Computed values

Crystal & System & Functional & Lattice constant a [Å] & Lattice constant b [Å] & Mean distance to the nearest neighbour [Å] & Height between the outermost atoms [Å] \\
\hline
GeS & sheet & DFT (PBEsol) & 3.735 & 4.033 & 2.375 & 2.422 \\